First-principles data

Formula; Symmetry; System; Method; Remark; Result; lab value
stannite-type Ag2ZnGeSe4; -; -; PBEsol; -; highest zone-centre vibration of the computed cell 263.9 cm⁻¹; -
MgVRu2; P4/mmm, no. 123; -; r2SCAN; -; volume 14.1 Å³ per atom; -
LuInSe2; R3m, no. 160; -; HSE06; -; calculated smallest direct gap 2.192 eV; -
TaAuCu; P-6m2, no. 187; -; EAM (force field); -; "shear modulus (Hill average) 29.18 GPa; Young's modulus (Hill average) 81.86 GPa; elastic constant C11 170.2 GPa; elastic constant C12 120.8 GPa; elastic constant C13 98.47 GPa; elastic constant C33 310.5 GPa"; -
ordered Hf0.5Ti0.5GeC2; P3m1, no. 156; in the HfTiSi2C4 lattice; r2SCAN; -; static dielectric constant 16.4; -
Sc2GaN3; I4/mmm, no. 139; external pressure of 9 GPa; r2SCAN; without LO-TO splitting; highest zone-center phonon 703 cm⁻¹; -
NbRh3Cd2; P4/mmm; -; HSE06; -; "elastic constant C44 74.59 GPa; Poisson's ratio (Hill average) 0.326; longitudinal speed of sound in a polycrystal 4.873 km/s; transverse speed of sound in a polycrystal 2.474 km/s; elastic Debye temperature 326.3 K"; -
La2PtSe; P4/mmm; -; mBEEF; -; calculated band gap 0.00 eV; -
L12 Ni3Pd; Pm-3m; -; MGGAC; doubtful; mean Fermi velocity 2.584 10⁵ m/s; -
SrNi3; R-3m; -; PBEsol; -; "density 6.226 g/cm³; mean distance to the nearest neighbour 2.452 Å; lattice constant a 4.017 Å; lattice constant c 15.10 Å; mean distance from the Sr site to its 2 nearest neighbours 2.797 Å"; -
Nb3ReS8; R3m; -; HSE06+D3(BJ); -; volume 17.4 Å³ per atom; -
Ag2CdSiS3Se; Cm, no. 8; -; PBEsol; -; calculated band gap 0.75 eV; -
LaCr2Si2C; P4/mmm, no. 123; under uniaxial strain of -0.5% in the [001] direction; LDA; -; "density of states within about 0.2 eV of the Fermi level 0.704 states/eV per atom; energy relative to the unstrained cell 0.318 meV/atom; uniaxial stress, positive in tension -1.379 GPa"; -
Ba2IrZnN; P4/mmm, no. 123; -; PBEsol; -; bulk modulus 66 GPa; -
ordered Sn0.125Si0.875; I-42m, no. 121; -1% (001) biaxial strain; MACE-MPA-0 (machine-learned potential); -; volume 22.0 Å³ per atom; -
SrMg5; F-43m, no. 216; -; r2SCAN; -; phonon-limited resistivity at 300 K 15.4 μΩ cm; -
Zn6Te5O; Pm; -; SevenNet-0 (machine-learned potential); without LO-TO splitting; highest zone-center phonon 433 cm⁻¹; -
SrLaIr; Cmcm, no. 63; -; MACE-MPA-0 (machine-learned potential); -; formation energy -0.44 eV per atom; -
Ge2RuNbO6; R3, no. 146; -; r2SCAN; -; "density of states within about 0.2 eV of the Fermi level 0.367 states/eV per atom; spin polarisation near the Fermi level -70.52 %; largest spin moment on one atom 0.553 μB"; -
ordered Hg0.25Cd0.75Te; I-42m, no. 121; -; PBEsol; -; calculated band gap 0.26 eV; Hg0.25Cd0.75Te (alloy, F-43m): optical gap = 1.03 eV (film, electrodeposited, annealed at 300 C, optical absorption)
ordered Ga0.25Al0.75Sb0.25As0.75; R3m, no. 160; -; LDA; -; lowest optical phonon at the zone centre (negative if imaginary) 45.34 cm⁻¹; -
LaIr2Zn2; I4/mmm, no. 139; -; vdW-DF; doubtful: it includes the strain energy of another functional's geometry; formation energy -0.44 eV per atom; -
SnGe2SiO8; C2/m; -; LDA; -; volume 9.4 Å³ per atom; -
RuO2; P42/mnm; +3.6% shear strain between [110] and [001]; r2SCAN; -; "mean distance to the nearest neighbour 1.935 Å; shortest distance from O to its first shell of neighbours 1.934 Å; longest distance from O to its first shell of neighbours 1.998 Å"; -